## RaNi2F6 [P-31m]
r2SCAN+U results
ab-plane hole mass: 9.4 m₀
c-axis hole mass mh,c: 14 m₀

## Hf4Zr3In [Immm]
r2SCAN results
g(EF): 0.98 per eV per atom

## ScZnGa [P63/mmc]
r2SCAN results
ratio of absorption cross-section to particle volume for a small sphere suspended in water at wavelengths of 400 to 700 nm: 16 μm²/μm³
ratio of absorption cross-section to particle volume for a small sphere suspended in water at wavelengths of 700 to 1350 nm: 6.5 μm²/μm³

## MgCo6Ge6 [Immm]
r2SCAN results
imaginary part of the interband dielectric function at 3 eV: 12
imaginary part of the interband dielectric function at 5 eV: 16

## Eu2Pt3Sn5 [Cmc21], 119Sn Mössbauer parameters
r2SCAN results
mean isomer shift δ with respect to CaSnO3 or SnO2: 1.96 mm/s

## Cs2Tl2CaCl6 [C2/m]
r2SCAN+rVV10 shifted to the HSE06 gap results
refractive index n (λ → ∞): 1.75
ε∞: 3.07
refractive index n (λ = 589 nm): 1.79
birefringence Δn at long wavelengths: 0.032
589 nm birefringence: 0.036
Abbe number (νd): 29

## Cr2Pd8Si [Immm]
r2SCAN results
g(EF): 0.67 per eV per atom

## YCuSn2 [P4/nmm]
r2SCAN results
N(EF) including spin-orbit coupling: 0.44 per eV per atom

## La3BiTe2 [Immm]
r2SCAN+rVV10 results
imaginary part of the interband dielectric function at 0.5 eV: 3.9
imaginary part of the interband dielectric function at 0.75 eV: 1.3
imaginary part of the interband dielectric function at 1 eV: 0.91
imaginary part of the interband dielectric function at 1.25 eV: 1.4
imaginary part of the interband dielectric function at 1.5 eV: 1.9
imaginary part of the interband dielectric function at 2 eV: 5.4

## Ti4AuC2 [Cmcm]
r2SCAN results
L*: 73
CIELAB a* (+ red, − green): 0.00
CIE b*: 0.00
CIELAB chroma C*: 0.00

## C6H3Br3O2 [P212121]
r2SCAN+rVV10 results
energy above hull (E_hull): 230 meV atom⁻¹
E_coh: 4.74 eV atom⁻¹
mass density: 2.92 g/cm³

## C13H23N3O3 [P1]
r2SCAN+rVV10 results
bulk modulus: 13 GPa

## Y16Mg3Ni4Al [R3m]
r2SCAN results
size of the Al NMR quadrupolar coupling CQ: 0.284 MHz
highest NQR transition frequency for Al: 0.085 MHz

## FrK2Au3Sb2 [R-3m]
r2SCAN+rVV10 results
VB1–VB2 splitting: 0.26 eV

## C14H8ClCrHgNO3 [P21]
r2SCAN+rVV10 results
mean Bader basin volume V_Bader of Cl: 32.3 Å3

## Tl2MnTeO6 [P-31c]
r2SCAN+U+rVV10 results
V/N: 16.2 Å3/atom